Computed values

bare (001) surface of C54-TiSi2, Cl atom (in Cl2MoO; bonded to Mo, and to Ti of the surface; Cl-Mo 2.44 Å, Cl-surface Ti 2.58 Å) of reacted MoOCl4 (split into Cl2Mo (on Si and Ti), O (on Si and Ti) and 2 × Cl (on Ti)), adsorbate coverage of 0.64 per nm²
functional: r²SCAN+rVV10
remark: the thin slab distorts; the surface is metastable, as it has a lower form; other products may be lower
height above the adsorbate-free surface's top heavy atom: 2.5 Å

clean monoclinic ZrO2(-111) surface, F atom (bonded to C; F-C 1.36 Å) of intact adsorbed hexafluorobutadiene, adsorbate coverage of 0.75 per nm²
functional: r²SCAN+rVV10
remark: at best metastable, as a reacted form is lower
height above the adsorbate-free surface's top heavy atom: 2.2 Å